DFT results

At the r²SCAN level, Pt substituting for Rh (next to 12 Ir) in Ir7Rh3 (P-1) (1 in 9) shows a lattice constant a of 3.835 Å, a lattice constant b of 5.423 Å, a lattice constant c of 7.175 Å, a mean distance from the doped site to its 12 nearest neighbours of 2.730 Å and a change in volume per atom of 0.381 %. At the r²SCAN level, Sr<sub>2</sub>Cu<sub>2</sub>SbAs (Imma) shows a formation energy of -0.8 eV/atom. According to WC, the (0 0 1) face of ZrF<sub>4</sub> (P2<sub>1</sub>/c) (15.3 Å film) has an electron affinity of 4.8 eV. According to HSEsol, the (1 1 0) face of HfS (I4<sub>1</sub>md) (11.9 Å film) has a theoretical smallest direct gap of 0.379 eV. According to PBEsol, the (0 0 1) face of CeSI (Pbca) (11.1 Å film) has a mean distance to the nearest neighbour of 2.833 Å, a distance between the film's outermost nuclei of 10.39 Å and a shortest distance between two atoms of 2.572 Å. According to PBEsol, Y<sub>5</sub>Zn (P4/mmm) has a bulk modulus of 46 GPa. According to SG4, RbAg3Se2 (P-3m1) has a hole mass (harmonic mean over directions) of 0.522 m_e, a shear modulus (Hill average) of 7.41 GPa, a Young's modulus (Hill average) of 18.12 GPa, an elastic constant C11 of 34.16 GPa, an elastic constant C12 of 12.01 GPa and an elastic constant C13 of 7.68 GPa. According to r²SCAN, the (11-20) surface of NbCuSe2 (P63mc) (8.8 Å film) (remark: doubtful: the gap is so narrow that the bands may be crossed or inverted) has a theoretical band gap of 0.1 eV.